DFT results

formula; symmetry; theory; formation energy [eV per atom]; expt.
Cs2AsTe3; P2_1/c; r²SCAN+rVV10; -0.77; -
Be3TeSe2; Cmc2_1; r²SCAN+rVV10; -0.75; -
Eu6ClF13; P2_1/m; r2SCAN; -4.09; -
K2H2C(CO3); Cmcm; r²SCAN+rVV10; -1.31; -
NaLa4GaS8; I-4; r²SCAN+rVV10; -2.00; -
Al5Ge; Cmmm; r2SCAN; 0.10; -
BaGe(BO3)2; R-3; r²SCAN+rVV10; -2.62; -
lithium metatantalate; P-1; r2SCAN; -2.89; LiTaO3 (hexagonal, R3c): formation enthalpy -1419.2 kJ/mol (298 K)